Simulation summary

| Crystal | Symmetry | System | Functional | Remark | Thermopower S with 1e+18 carriers/cm³ at 300 K [uV/K] | Thermopower S with 1e+19 carriers/cm³ at 300 K [uV/K] | Thermopower S with 1e+20 carriers/cm³ at 300 K [uV/K] | Thermopower S with 1e+21 carriers/cm³ at 300 K [uV/K] |
|---|---|---|---|---|---|---|---|---|
| Ag2CdSiTe3Se | Cm | holes | r²SCAN + spin-orbit coupling | The undoped crystal's own electrons and holes change the coefficient by 10 μV/K or more up to 10¹⁸ per cm³ at 600 K and up to 10¹⁹ at 900 K, and the second set's often at heavier doping and lower temperature too. Those values hang on the gap, and on giving electrons and holes the same relaxation time. r2SCAN usually makes a gap too narrow. HSE06 gives these bands a gap of 1.01 eV | 428 | 251 | 134 | 59 |
| olivine GeNaO4Y | - | holes in the valence band | HSE06 + spin-orbit coupling | - | 697 | 498 | 300 | 112 |
| BaGa2H2 | P-3m1 | holes | HSE06 + spin-orbit coupling | - | -19 | -17 | 12 | 19 |
| AgAl5Se8 (silver aluminum selenide) | P-42m | electron carriers | r²SCAN + spin-orbit coupling | - | -345 | -186 | -98 | -41 |
| beta-silver orthovanadate | - | holes in the valence band | HSE06 + spin-orbit coupling | - | 664 | 466 | 274 | 112 |
| Ga3AlO6 (gallium aluminum oxide) | R-3 | holes in the valence band | HSE06 + spin-orbit coupling | - | 719 | 521 | 325 | 146 |
| Bi4SeTe5 | C2/m | holes in the valence band | HSE06 + spin-orbit coupling | - | -22 | -21 | -15 | 36 |
| silver hexacyanocobaltate | P-31m | electron carriers | r²SCAN + spin-orbit coupling | - | -679 | -481 | -284 | -104 |
| strontium lutetium oxide | Cmcm | holes in the valence band | r²SCAN + spin-orbit coupling | - | 652 | 454 | 261 | 99 |
| ZrOsSi (zirconium osmium silicide) | Pnma | electron carriers | HSE06 + spin-orbit coupling | - | 62 | -4 | -191 | -96 |
| BiCuS | P1 | electrons | r²SCAN + spin-orbit coupling | The undoped crystal's own electrons and holes change the coefficient by 10 μV/K or more up to 10²⁰ per cm³ at 300 K, up to 10²¹ at 600 K and up to 10²¹ at 900 K, and the second set's often at heavier doping and lower temperature too. Those values, of which some even have their sign reversed, hang on the overlap, and on giving electrons and holes the same relaxation time. r2SCAN can close a real gap. HSE06 gives these bands no gap | 4 | 4 | 1 | -21 |
| AgHgPS4 | Pc | holes in the valence band | HSE06 + spin-orbit coupling | - | 500 | 306 | 143 | 33 |